First-principles data

Calculations on an N atom (bonded to H and 2 C; donating an H bond to O) of intact adsorbed pyrrole on hydroxylated monoclinic ZrO2(-111), with 4.5 bridging OH per nm² (coverage 0.75 per nm²) with r2SCAN+rVV10 yield a N–H bond length of 1.02 Å, a shortest N-C bond distance of 1.36 Å, a maximum bond distance r_max(N–C) of 1.37 Å, a H···acceptor distance of the hydrogen bond donated to O of 1.85 Å and a vertical offset Δz from the highest non-H atom of the pre-adsorption surface of 1.4 Å.